Calculated properties

Calculations on Pb2NCl (space group R-3m) (at 2 GPa) with PBE yield a change in volume of -3.454 %. With PBE, we obtain for Cs2Pb2Cl3I3 (space group P-4m2) (at 6 GPa) a change in volume of -19.44 %. Calculations on trigonal PbHfCO (space group P3m1, #156) (at 3 GPa) with rev-vdW-DF2 yield a change in volume of -3.397 %. Calculations on Cu2ZnSnSe4 (space group I-42m) (at 8 GPa) with PBEsol yield a change in volume of -9.166 %. Calculations on rhombohedral ordered ZnS0.8Se0.2 (space group R3m, #160) (at 6 GPa) with PBEsol yield a change in volume of -6.559 %. Calculations on tetragonal Cu2ZnSnO4 (space group P4mm, #99) (at 2 GPa) with r²SCAN+D3(BJ) yield a change in volume of -5.366 %. With PBE+D3(BJ), we obtain for hexagonal AlB7P8 (space group P-6m2, #187) (at 1.5 GPa) a change in volume of -4.263 %. With PBEsol, we obtain for trigonal SnSi4C3Ge2 (space group P3m1, #156) (at 10 GPa) a change in volume of -7.210 %. With PBE, we obtain for In4AsSb3 (space group P-4m2) (at 3 GPa) a change in volume of -6.289 %. With PBE+D3(BJ), we obtain for trigonal W2MoReSe8 (space group P3m1, #156) (at 8 GPa) a change in volume of -9.799 %. Calculations on tetragonal GeO (space group P4/nmm, #129) (at 1 GPa) with r²SCAN+rVV10 yield a change in volume of -2.001 %. Calculations on rhombohedral GeVCSn (space group R3m, #160) (at 8 GPa) with rev-vdW-DF2 yield a change in volume of -9.501 %. With PBE+D3(BJ), we obtain for trigonal Sn3S5Se (space group P3m1, #156) (at 0.5 GPa) a change in volume of -1.679 %. With PBE, we obtain for R-phase BiFeO3 (at 5 GPa) a change in volume of -4.561 %. Calculations on tetragonal Ga2Al2B3As7 (space group I-4m2, #119) (at 10 GPa) with PBEsol yield a change in volume of -8.619 %. With r2SCAN, we obtain for rhombohedral Zr2Nb3C2N3 (space group R3m, #160) (at 3 GPa) a change in volume of -1.052 %. With PBEsol, we obtain for hexagonal NbMoN2 (space group P-6m2, #187) (at 2.5 GPa) a change in volume of -0.694 %. With PBE, we obtain for trigonal AgCuCl2 (space group P3m1, #156) (at 4 GPa) a change in volume of -9.811 %. With PBE, we obtain for Ge3Si5C4 (space group P3m1) (at 1.5 GPa) a change in volume of -1.574 %. With rev-vdW-DF2, we obtain for trigonal Si8C7Ge (space group P3m1, #156) (at 2 GPa) a change in volume of -1.667 %. With r2SCAN, we obtain for trigonal Ti8Mo4CN3 (space group P-3m1, #164) (at 16 GPa) a change in volume of -6.654 %. With PBEsol, we obtain for Y2MnFeO6 (space group P-6m2) (at 16 GPa) (remark: not the ground state) a change in volume of -8.313 %. Calculations on Sb2Te3 (space group R-3m) (at 8 GPa) with PBE+D3(BJ) yield a change in volume of -12.68 %. With PBEsol, we obtain for trigonal LaYO3 (space group P3m1, #156) (at 7.5 GPa) a change in volume of -5.123 %. With r2SCAN, we obtain for trigonal Ba3MgNb2O9 (space group P-3m1, #164) (at 2.5 GPa) a change in volume of -1.663 %. With PBE, we obtain for Mg3Zn2O5 (space group I4/mmm) (at 20 GPa) a change in volume of -9.706 %. With PBE+D3(BJ), we obtain for trigonal ordered In0.25Ga0.75Te0.25Se0.75 (space group P3m1, #156) (at 3 GPa) a change in volume of -8.085 %. Calculations on rhombohedral ZrSiC2 (space group R3m, #160) (at 7.5 GPa) with PBEsol yield a change in volume of -4.091 %. Calculations on trigonal ScBP2 (space group P-3m1, #164) (at 5 GPa) with r2SCAN yield a change in volume of -4.143 %. With PBEsol, we obtain for tetragonal Nd2ZnTiO6 (space group P4/mmm, #123) (at 5 GPa) a change in volume of -2.561 %. Calculations on Sr2FeVO6 (space group P4/mmm) (at 16 GPa) with PBEsol yield a change in volume of -7.415 %. With PBE, we obtain for rhombohedral ordered Hf0.25Zr0.75O2 (space group R-3m, #166) (at 5 GPa) a change in volume of -1.983 %.